InGaZnO4 (amorphous, low density, 5.24 g/cm³), O atom (bonded to 1 In, 1 Ga and 2 Zn; 3.99 Å from the defect) at interstitial H (charge -1; as a hydroxyl; nearest metals Ga at 2.4 Å, Zn at 2.5 Å, Ga at 3.1 Å, Ga at 3.6 Å and Zn at 3.6 Å) by r2SCAN (remark: not checked against measurements; a learned potential made the glass; it may ionize in a larger cell; metals trap two of the electrons, and in HSE06 such forms are almost never as stable as charge +1; includes a lasting rearrangement of the glass; without the cell's charged background, about 0.2 eV higher per unit of positive charge; with the core hole its sign may differ) -> O 1s XPS binding energy shift (initial-state approximation) referenced to the mean of all O sites in the defect-free film -0.42 eV, change in the atom's initial-state O 1s binding energy on introducing the defect -0.31 eV
amorphous indium zinc oxide with an atomic In:Zn ratio of 1:1, O atom (bonded to 3 In and 1 Zn; 3.78 Å from the defect) at interstitial H (charge -1; as H on metal; nearest metals In at 1.8 Å, In at 2.0 Å, In at 2.9 Å, In at 2.9 Å and In at 3.0 Å) by r2SCAN (remark: not checked against measurements; a learned potential made the glass; usually not the lowest form at this charge; without the cell's charged background, about 0.2 eV higher per unit of positive charge; with the core hole its sign may differ) -> O 1s XPS binding energy shift (initial-state approximation) referenced to the mean of all O sites in the defect-free film -0.42 eV, change in the atom's initial-state O 1s binding energy on introducing the defect -0.24 eV
amorphous indium zinc oxide with an atomic In:Zn ratio of 1:5, O atom (bonded to 1 In and 3 Zn; to 4 Zn without the defect; 3.00 Å from the defect) at interstitial H (charge -1; as a hydroxyl; nearest metals Zn at 2.4 Å, Zn at 2.5 Å, Zn at 2.5 Å, Zn at 2.6 Å and Zn at 2.7 Å) by r2SCAN (remark: not checked against measurements; a learned potential made the glass; metals trap two of the electrons, and in HSE06 such forms are almost never as stable as charge +1; includes a lasting rearrangement of the glass; without the cell's charged background, about 0.2 eV higher per unit of positive charge; with the core hole its sign may differ) -> O 1s XPS binding energy shift (initial-state approximation) referenced to the mean of all O sites in the defect-free film 0.24 eV, change in the atom's initial-state O 1s binding energy on introducing the defect 0.06 eV
amorphous gallium zinc oxide with an atomic Ga:Zn ratio of 1:2, O atom (bonded to 1 Ga and 3 Zn; 3.63 Å from the defect) at an O vacancy holding one H (charge -1; as H on metal; the missing O was bonded to 4 Zn; nearest metals Zn at 1.6 Å, Zn at 1.8 Å, Zn at 1.9 Å, Zn at 2.1 Å and Zn at 2.9 Å) by r2SCAN (remark: not checked against measurements; a learned potential made the glass; it may ionize in a larger cell; metals trap two of the electrons, and in HSE06 such forms are almost never as stable as charge +1; without the cell's charged background, about 0.2 eV higher per unit of positive charge; with the core hole its sign may differ) -> O 1s XPS binding energy shift (initial-state approximation) referenced to the mean of all O sites in the defect-free film 0.25 eV, change in the atom's initial-state O 1s binding energy on introducing the defect -0.23 eV
amorphous phase of In-Ga-Zn-O with 4:2:3 cation stoichiometry, O atom (bonded to 1 In, 2 Ga and 1 Zn; 3.01 Å from the defect) at an O vacancy holding one H (charge +1; as H on metal; the missing O was bonded to 2 In and 1 Ga; nearest metals Ga at 1.7 Å, In at 2.2 Å, In at 2.3 Å, Zn at 2.7 Å and Zn at 3.5 Å) by r2SCAN (remark: not checked against measurements; a learned potential made the glass; without the cell's charged background, about 0.2 eV higher per unit of positive charge; with the core hole its sign may differ) -> O 1s XPS binding energy shift (initial-state approximation) referenced to the mean of all O sites in the defect-free film 0.30 eV, change in the atom's initial-state O 1s binding energy on introducing the defect -0.02 eV
amorphous phase of In-Ga-Zn-O with 5:1:6 cation stoichiometry, O atom (bonded to 2 In and 2 Zn; 3.31 Å from the defect) at interstitial H (charge +1; as a hydroxyl; nearest metals In at 2.5 Å, In at 2.7 Å, In at 2.7 Å, Zn at 2.8 Å and Zn at 3.0 Å) by r2SCAN (remark: not checked against measurements; a learned potential made the glass; without the cell's charged background, about 0.2 eV higher per unit of positive charge; with the core hole its sign may differ) -> O 1s XPS binding energy shift (initial-state approximation) referenced to the mean of all O sites in the defect-free film -0.17 eV, change in the atom's initial-state O 1s binding energy on introducing the defect -0.32 eV
amorphous indium zinc oxide with an atomic In:Zn ratio of 1:3, O atom (bonded to 1 In and 3 Zn; 2.65 Å from the defect) at an O vacancy (charge 0; the missing O was bonded to 2 In and 2 Zn; nearest metals In at 1.4 Å, Zn at 2.1 Å, In at 2.7 Å, Zn at 3.2 Å and Zn at 3.3 Å) by r2SCAN (remark: not checked against measurements; a learned potential made the glass; includes a lasting rearrangement of the glass; with the core hole its sign may differ) -> O 1s XPS binding energy shift (initial-state approximation) referenced to the mean of all O sites in the defect-free film 0.07 eV, change in the atom's initial-state O 1s binding energy on introducing the defect -0.10 eV
amorphous indium gallium oxide with an atomic In:Ga ratio of 1:1, O atom (neighbours Ga at 1.83 Å (which has 4 O), Ga at 1.92 Å (4 O), In at 2.12 Å (5 O); 3.94 Å from the defect) at an O vacancy (charge +2; the missing O was bonded to 1 In and 2 Ga; nearest metals Ga at 1.7 Å, Ga at 1.8 Å, In at 2.1 Å, Ga at 3.0 Å and Ga at 3.2 Å) by r2SCAN (remark: not checked against measurements; a learned potential made the glass; without the cell's charged background, about 0.2 eV higher per unit of positive charge; with the core hole its sign may differ) -> O 1s XPS binding energy shift (initial-state approximation) referenced to the mean of all O sites in the defect-free film 0.33 eV, change in the atom's initial-state O 1s binding energy on introducing the defect 0.46 eV